formula & space group & case & experiment & method & remark & E$_{vac}$ − E$_{CBM}$ [eV] \\
\hline
lithium metagermanate (100) & Cmc2$_1$, no. 36 & film thickness 9.6 Å & - & WC & - & 2.30 \\
ordered Mg$_{0.5}$Hg$_{0.5}$Se$_{0.5}$Te$_{0.5}$ (11$\bar{2}$0) & R3m, no. 160 & film thickness 11.1 Å & - & HSE06 & - & 4.11 \\
gallium oxide (11$\bar{2}$0) & R$\bar{3}$, no. 148 & film thickness 5.1 Å & Ga2O3 (β): electron affinity 4 eV (bulk) & HSE06@PBE & - & 4.86 \\
InAlSb2 & R3m & (11-20) surface, 4.5 Å film & - & PBEsol & - & 3.78 \\
rubidium hexafluorostannate (10$\bar{1}$0) & P$\bar{3}$m1, no. 164 & film thickness 21.4 Å & - & PBEsol & - & 2.28 \\
SrSiN$_2$ (010) & P2$_1$/c, no. 14 & film thickness 10.9 Å & - & HSE06@PBE & - & 1.26 \\
ordered Na$_{0.5}$K$_{0.5}$Cl (11$\bar{2}$0) & R$\bar{3}$m, no. 166 & film thickness 10.6 Å & - & PBE & - & 1.65 \\
boron nitride & - & 2D sheet & - & HSE06@PBE & - & 0.99 \\
GeSb$_2$Se$_4$ & - & 2D sheet & - & PBE & doubtful & 4.74 \\
SnSSe & Cm & sheet, 2 layers & - & PBE+D3(BJ) & doubtful & 5.32 \\
SnBiSbS4 & - & neutral Bi-on-Sb antisite in a sheet, 28-atom cell & - & LAK & doubtful & 4.85 \\
ordered Hg$_{0.5}$Zn$_{0.5}$Se (10$\bar{1}$0) & P6$_3$mc, no. 186 & film thickness 7.2 Å & - & r2SCAN+D3(BJ) & - & 4.52 \\
InAlO$_3$ (indium aluminum oxide) & P6$_3$/mmc, no. 194 & (10$\bar{1}$0) facet, film thickness 11.3 Å & - & LDA & - & 4.70 \\
Ga$_6$SeS$_5$ & - & 2D sheet & - & PBE+D3(BJ) & doubtful & 3.72 \\
ordered Al$_2$P$_{0.5}$Sb$_{0.5}$Bi (11$\bar{2}$0) & P3m1, no. 156 & film thickness 10.8 Å & - & r²SCAN & - & 3.77 \\
bismuth telluride & - & 2D sheet & - & PBE & - & 4.25 \\
GaAlO$_3$ (gallium aluminum oxide) & - & film, in (100) orientation,, thickness t ≈ 12 Å (ordered-cell indices) & - & PBE & - & 3.86 \\
CdBiS$_2$Cl (001) & Pnma, no. 62 & film thickness 12.5 Å & - & PBEsol & - & 4.13 \\
4H-lead iodide & - & 2D sheet, 2L & - & PBEsol+D3(BJ) & - & 3.70 \\
AlN & F-43m & (110) surface, 7.7 Å film & AlN (phase not stated): electron affinity 1.9 eV (clean surface, approximate) & PBEsol & - & 3.23 \\
CrGaS$_2$Br$_2$ & Pmm2, no. 25 & 2D sheet, thickness 1 layer & - & LDA & - & 5.71 \\
α-tin monoxide & P4/nmm, no. 129 & 2D sheet, thickness 1 layer & SnO (P4/nmm): electron affinity 3.8 eV (printed film about 4 nm thick, UPS) & rev-vdW-DF2 & - & 2.57 \\
YScInN3 & I4mm & (110) surface, 4.7 Å film & - & PBEsol & - & 2.98 \\
MgCd$_2$S$_3$ (magnesium cadmium sulfide) & Pmn2$_1$, no. 31 & (100) facet, film thickness 6.1 Å & - & HSE06@PBE & - & 3.56 \\
titanium orthosilicate (010) & Cmmm, no. 65 & film thickness 6.3 Å & - & vdW-DF-cx & - & 6.33 \\
ordered SnSe$_{0.5}$Te$_{0.5}$ (11$\bar{2}$0) & R$\bar{3}$m, no. 166 & film thickness 4.3 Å & - & revPBE & - & 3.59 \\
sphalerite-type cadmium telluride (110) & - & film thickness 13.8 Å & CdTe (F-43m): electron affinity 4.28 eV (p-type) & revPBE+D3 & - & 3.74 \\
CaMgS$_2$ (calcium magnesium sulfide) & R$\bar{3}$m, no. 166 & (11$\bar{2}$0) facet, film thickness 7.7 Å & - & PBE & - & 2.51 \\
PbSnSeS & - & 2D sheet & - & PBE & doubtful & 2.93 \\
ordered InAs$_{0.5}$Sb$_{0.5}$ (11$\bar{2}$0) & P3m1, no. 156 & film thickness 9.0 Å & - & PBE & - & 4.02 \\
barium tetrafluorostannate & P4/nmm, no. 129 & 2D sheet, thickness 1 layer & - & PBE+D3 & - & 1.27 \\
ordered MoS$_{1.5}$Se$_{0.5}$ & C2/m, no. 12 & 2D sheet, 2L & - & HSE06@PBE & - & 3.55 \\